First-principles data

[r2SCAN+SOC] PbIr2Y5 (Fmmm), neutral vacancy on the Ir sublattice (V_Ir) (site 2 of 2), 32-atom host supercell, chemical potentials taken from the elemental phases (remark: doubtful: it includes the strain energy of another functional's geometry): energy of formation = 2.40 eV
[LDA] Ga3Al5As8 (Pm), neutral As vacancy (site 8 of 8), 32-atom cell, from the pure elements (remark: doubtful: it includes the strain energy of another functional's geometry): energy of formation = 3.66 eV
[mBEEF] hexagonal LaH3O3, neutral vacancy on the La sublattice (V_La), 28-atom host supercell, chemical potentials taken from the elemental phases (remark: doubtful: it includes the strain energy of another functional's geometry): energy of formation = 14.70 eV
[HSE06] HfZr2 (P6/mmm), neutral Zr-on-Hf antisite, 36-atom cell, Zr-rich (remark: doubtful: it includes the strain energy of another functional's geometry): energy of formation = 0.00 eV
[N12] In2AgAuNi (P3m1), neutral interstitial Ag (Ag_i), 30-atom host supercell, chemical potentials taken from the elemental phases (remark: doubtful: it includes the strain energy of another functional's geometry): energy of formation = -0.44 eV
[PBEsol] AlGa3Cu4Se8 (P1), neutral vacancy on the Se sublattice (V_Se) (site 7 of 8), 32-atom host supercell, chemical potentials taken from the elemental phases: energy of formation = 2.89 eV
[r²SCAN] ZnPd4La (Cmmm), neutral vacancy on the Zn sublattice (V_Zn), 36-atom host supercell, chemical potentials taken from the elemental phases: energy of formation = 2.26 eV
[vdW-DF-cx] Ge2Si5 (Cm), neutral vacancy on the Ge sublattice (V_Ge) (site 2 of 4), supercell of 42 atoms, under silicon-rich conditions (remark: doubtful: it includes the strain energy of another functional's geometry): energy of formation = 2.56 eV
[PBEsol] LaN2 (I4/mmm), neutral vacancy on the N sublattice (V_N), supercell of 24 atoms, under lanthanum-rich conditions: energy of formation = -1.47 eV
[r²SCAN] Y2CS (R-3m), neutral vacancy on the S sublattice (V_S), 28-atom host supercell, chemical potentials taken from the elemental phases: energy of formation = 4.98 eV
[r²SCAN] Rh6Hf2C (Fm-3m), neutral O at an interstitial site (O_i), 36-atom host supercell, chemical potentials taken from the elemental phases: energy of formation = 0.22 eV
[SCAN] SnZrBa2O6 (Fm-3m), neutral Zr-on-Sn antisite (Zr_Sn), 40-atom host supercell, chemical potentials taken from the elemental phases (remark: doubtful: it includes the strain energy of another functional's geometry): energy of formation = -5.51 eV
[PBEsol] Cu4Ni (I4/mmm), neutral Cu-on-Ni antisite (Cu_Ni), supercell of 25 atoms, under nickel-rich conditions: energy of formation = -0.10 eV
[PBEsol] NiHf5Sb3 (P63/mcm), neutral N at an interstitial site (N_i), 36-atom host supercell, chemical potentials taken from the elemental phases: energy of formation = -1.47 eV
[LDA] Y4O (Pm-3m), neutral Y vacancy (14-fold site), 35-atom cell, Y-rich (remark: doubtful: it includes the strain energy of another functional's geometry): energy of formation = 2.30 eV
[MACE-MPA-0 (machine-learned potential)] Cu3Ni3Ti2 (R32), neutral B at an interstitial site (B_i), 32-atom host supercell, chemical potentials taken from the elemental phases: energy of formation = 0.58 eV
[r²SCAN] LaBaTe2 (R3m), neutral La-on-Ba antisite (La_Ba), 28-atom host supercell, chemical potentials taken from the elemental phases: energy of formation = 0.66 eV
[r2SCAN+SOC] ordered In0.625Ga0.375Te (I4/mmm), neutral vacancy on the Ga sublattice (V_Ga) (site 2 of 2), 32-atom host supercell, chemical potentials taken from the elemental phases (remark: doubtful: it includes the strain energy of another functional's geometry): energy of formation = -0.05 eV
[r²SCAN] BiLi6KO6 (R-3m), neutral vacancy on the Li sublattice (V_Li), 28-atom host supercell, chemical potentials taken from the elemental phases: energy of formation = 4.78 eV
[PBEsol] Ca2KO6I (R3), neutral vacancy on the Ca sublattice (V_Ca) (site 1 of 2), 40-atom host supercell, chemical potentials taken from the elemental phases: energy of formation = 9.23 eV
[LDA] PuRu2 (Fd-3m), neutral Ru vacancy, 24-atom cell, Ru-rich (remark: doubtful: it includes the strain energy of another functional's geometry): energy of formation = 1.34 eV
[HSE06] AlGaSSe2 (Cc), neutral vacancy on the Se sublattice (V_Se) (next to 2 Al and 1 Ga), 30-atom host supercell, chemical potentials taken from the elemental phases: energy of formation = 3.39 eV
[HSE06] RuScSr2O6 (R-3), neutral Sc-on-Sr antisite (Sc_Sr), 30-atom host supercell, chemical potentials taken from the elemental phases (remark: not the ground state; doubtful: it includes the strain energy of another functional's geometry): energy of formation = -0.52 eV
[SevenNet-0 (machine-learned potential)] SnHf3O8 (C2/m), neutral vacancy on the O sublattice (V_O) (site 2 of 3), 36-atom host supercell, chemical potentials taken from the elemental phases: energy of formation = 4.66 eV